Relaxed structures from a DFT study of RuCpEt(CO)2 adsorbed on Ru(0001), with a full layer of H in fcc hollows

They can include metastable forms and reference structures, such as a clean host or a free molecule. Learned potentials proposed many of the starting structures, and made any amorphous part.

A slab (C9H26O2Ru65), relaxed in r2SCAN+rVV10 with the first 32 atoms held:
102
Lattice="10.788 0 0 -5.394 9.3427 0 0 0 28" pbc="T T F"
Ru 0 1.557 5
Ru 2.697 1.557 5
Ru 5.394 1.557 5
Ru 8.091 1.557 5
Ru -1.349 3.893 5
Ru 1.349 3.893 5
Ru 4.045 3.893 5
Ru 6.743 3.893 5
Ru -2.697 6.229 5
Ru 0 6.229 5
Ru 2.697 6.229 5
Ru 5.394 6.229 5
Ru -4.045 8.564 5
Ru -1.349 8.564 5
Ru 1.349 8.564 5
Ru 4.045 8.564 5
Ru 1.349 0.779 7.126
Ru 4.045 0.779 7.126
Ru 6.743 0.779 7.126
Ru 9.44 0.779 7.126
Ru 0 3.114 7.126
Ru 2.697 3.114 7.126
Ru 5.394 3.114 7.126
Ru 8.091 3.114 7.126
Ru -1.349 5.45 7.126
Ru 1.349 5.45 7.126
Ru 4.045 5.45 7.126
Ru 6.743 5.45 7.126
Ru -2.697 7.786 7.126
Ru 0 7.786 7.126
Ru 2.697 7.786 7.126
Ru 5.394 7.786 7.126
Ru 0.005 1.554 9.234
Ru 2.702 1.555 9.235
Ru 5.399 1.554 9.232
Ru 8.096 1.554 9.233
Ru -1.344 3.891 9.23
Ru 1.354 3.89 9.235
Ru 4.049 3.89 9.232
Ru 6.748 3.891 9.229
Ru -2.693 6.226 9.232
Ru 0.004 6.226 9.232
Ru 2.701 6.226 9.232
Ru 5.399 6.226 9.231
Ru -4.04 8.562 9.23
Ru -1.344 8.561 9.231
Ru 1.353 8.561 9.232
Ru 4.051 8.562 9.233
Ru 1.355 0.772 11.338
Ru 4.054 0.772 11.338
Ru 6.751 0.773 11.338
Ru 9.447 0.773 11.339
Ru 0.006 3.109 11.337
Ru 2.704 3.111 11.34
Ru 5.4 3.11 11.332
Ru 8.1 3.111 11.336
Ru -1.341 5.445 11.337
Ru 1.357 5.447 11.338
Ru 4.051 5.446 11.336
Ru 6.75 5.447 11.337
Ru -2.69 7.782 11.337
Ru 0.009 7.781 11.338
Ru 2.704 7.782 11.336
Ru 5.402 7.782 11.337
H 2.71 0.001 12.377
H -1.345 2.33 12.374
H 1.344 2.316 12.361
H 4.078 2.318 12.362
H 6.754 2.329 12.367
H -2.687 4.667 12.374
H 0.009 4.672 12.365
H 2.704 4.69 12.37
H 5.394 4.669 12.364
H -4.036 6.996 12.376
H -1.338 7 12.373
H 1.355 6.999 12.376
H 4.062 7.002 12.363
H -5.385 9.336 12.377
H 0.009 9.336 12.376
H 2.706 9.34 12.376
H 2.839 3.107 14.089
H 6.421 4.017 14.347
H 0.381 3.212 14.526
H 5.086 1.714 14.656
H 1.104 4.797 14.789
O 3.39 6.709 15.026
C 2.462 3.131 15.12
C 1.089 3.767 15.157
C 6.103 3.59 15.286
H 2.414 2.096 15.472
C 5.414 2.365 15.453
C 3.63 5.675 15.478
H 0.672 3.783 16.167
Ru 4.054 4.041 16.24
C 6.333 4.151 16.583
C 5.19 2.163 16.843
H 6.848 5.075 16.791
H 4.706 1.312 17.294
C 5.771 3.273 17.537
C 2.86 4.362 17.611
O 2.153 4.559 18.499
H 5.775 3.414 18.607

A slab (C9H26O2Ru65), relaxed in r2SCAN+rVV10 with the first 32 atoms held:
102
Lattice="10.788 0 0 -5.394 9.3427 0 0 0 28" pbc="T T F"
Ru 0 1.557 5
Ru 2.697 1.557 5
Ru 5.394 1.557 5
Ru 8.091 1.557 5
Ru -1.349 3.893 5
Ru 1.349 3.893 5
Ru 4.045 3.893 5
Ru 6.743 3.893 5
Ru -2.697 6.229 5
Ru 0 6.229 5
Ru 2.697 6.229 5
Ru 5.394 6.229 5
Ru -4.045 8.564 5
Ru -1.349 8.564 5
Ru 1.349 8.564 5
Ru 4.045 8.564 5
Ru 1.349 0.779 7.126
Ru 4.045 0.779 7.126
Ru 6.743 0.779 7.126
Ru 9.44 0.779 7.126
Ru 0 3.114 7.126
Ru 2.697 3.114 7.126
Ru 5.394 3.114 7.126
Ru 8.091 3.114 7.126
Ru -1.349 5.45 7.126
Ru 1.349 5.45 7.126
Ru 4.045 5.45 7.126
Ru 6.743 5.45 7.126
Ru -2.697 7.786 7.126
Ru 0 7.786 7.126
Ru 2.697 7.786 7.126
Ru 5.394 7.786 7.126
Ru 0.004 1.554 9.235
Ru 2.702 1.555 9.231
Ru 5.399 1.555 9.23
Ru 8.096 1.554 9.235
Ru -1.344 3.891 9.233
Ru 1.354 3.89 9.23
Ru 4.05 3.89 9.236
Ru 6.747 3.89 9.23
Ru -2.692 6.225 9.232
Ru 0.005 6.225 9.232
Ru 2.703 6.225 9.23
Ru 5.398 6.225 9.23
Ru -4.041 8.561 9.231
Ru -1.343 8.562 9.232
Ru 1.353 8.561 9.233
Ru 4.05 8.563 9.234
Ru 1.355 0.777 11.337
Ru 4.054 0.777 11.336
Ru 6.747 0.776 11.337
Ru 9.447 0.774 11.339
Ru 0.008 3.112 11.337
Ru 2.704 3.11 11.337
Ru 5.403 3.109 11.338
Ru 8.097 3.112 11.338
Ru -1.34 5.446 11.338
Ru 1.356 5.444 11.337
Ru 4.051 5.445 11.338
Ru 6.749 5.444 11.336
Ru -2.688 7.78 11.335
Ru 0.006 7.78 11.338
Ru 2.703 7.779 11.337
Ru 5.401 7.781 11.335
H 2.712 0 12.364
H 1.349 2.32 12.37
H 4.057 2.329 12.375
H 6.76 2.327 12.378
H -1.337 2.368 12.356
H -2.689 4.666 12.375
H 0.012 4.666 12.375
H 2.708 4.666 12.375
H 5.402 4.665 12.375
H -4.037 6.999 12.369
H -1.341 7.003 12.376
H 1.359 7.003 12.375
H 4.052 7.008 12.371
H -5.353 9.319 12.365
H 0.005 9.337 12.373
H 2.678 9.316 12.356
H 9.502 0.728 13.961
H -3.493 8.478 14.38
H 7.077 0.571 14.639
H 4.798 7.552 14.652
C 9.159 1.068 14.947
H 8.976 2.141 14.861
O 1.373 3.15 15.097
C 7.887 0.347 15.347
C -4.027 8.365 15.311
H 2.616 8.604 15.357
C 0.859 2.208 15.518
C 5.448 7.858 15.459
Ru 0.064 0.688 16.215
H 7.543 0.651 16.338
C -3.521 8.671 16.616
C 5.117 7.864 16.841
H -2.543 9.065 16.839
H 4.193 7.52 17.278
C -0.799 1.715 17.483
C -4.532 8.363 17.554
O -1.339 2.346 18.281
H -4.462 8.483 18.624
